Computed values

optB88-vdW//rev-vdW-DF2 run on reaction ZrBr* + H* → Zr* + HBr* on Al-terminated D023-ZrAl3(110) (remark: the same calculation in rev-vdW-DF2 missed its lab check; a lower minimum lies just before the saddle; the top lies below the separated reactants or products) finished: Ea relative to separately adsorbed reactants = 2.66 eV
rev-vdW-DF2 run on pristine (111) facet of Ni, ordered monolayer of the alkyne C12H5F17 (R-C≡CH → RCC* + ½ H2, R = 1H,1H,2H,2H-perfluorodecyl), 1-molecule cell, 2.4 molecules/nm² (remark: not checked against measurements; uncertain by about 0.2 μB) finished: coating-induced spin moment change of the ferromagnetic slab = -1.4 μB per molecule
HSE06-D3//r²SCAN+rVV10 run on CO adsorbed on GaN(10-10) with one OH on each top Ga and one H on each top N, coverage 1.01 per nm², reacted: CHO2 (with OH from the surface, on Ga) (remark: not checked against measurements; other products may be lower) finished: E_ads for reactive adsorption from the gas phase (negative if exothermic) = -0.38 eV
r²SCAN+rVV10 run on octafluorocyclobutane adsorbed on Si(111), with one Cl on each top Si atom, non-dissociative adsorption, θ = 0.87 nm⁻² (remark: not checked against measurements) finished: adsorption energy, defined as E(adsorbate/surface) − E(surface) − E(free adsorbate) = -0.27 eV
DFT-HSE06 run on zinc-blende gallium phosphide [F-43m], tellurium–vacancy defect pair (Te_P–V_Ga), charge-state-specific ground-state geometry (remark: the spin is unsure; it may have changed its form; not checked against measurements) finished: formation energy shift for q = 0 under -2% in-plane biaxial strain on (001), energetically preferred orientation = -80 meV
rev-vdW-DF2 with HSE06 band edges run on Al2SbAs [P-4m2], Bi on Sb's site, an ordered alloy, with the pure elements as reservoirs (remark: not checked against measurements) finished: midgap formation energy = 0.61 eV, q minimizing the formation energy E_f(q) at EF = Eg/2 above the VBM = 0.00 e
rev-vdW-DF2 run on N absorbed interstitially just under the Si-terminated ZrSi2(021) surface, axes c < a < b, the most weakly bound atom of an adsorbed layer of 4.9 N atoms/nm² (3 per cell), with the others left on the surface, most stable site up to 2.58 Å deep (remark: this method missed its lab check on pure metals) finished: energy with respect to surface-adsorbed N = 0.13 eV
r²SCAN+rVV10 run on otherwise unpassivated GaAs(110) surface, reaction PH3(g) + Cl* → PH2* + HCl(g) (exchange with a surface group; the molecule's H atom bonds to the surface group's Cl atom, and the rest of the molecule stays on the surface) at a surface Ga atom, next to an H-covered As atom, in-plane cell area 1.35 nm² finished: transition-state interatomic distance of the H–Cl bond made in the reaction = 1.41 angstrom, d(P–H) at the TS (bond cleaved) = 2.02 angstrom, d(Ga–Cl) at the TS (bond cleaved) = 3.00 angstrom, lower bound on ν‡ (imaginary mode, absolute value) = 53 cm^-1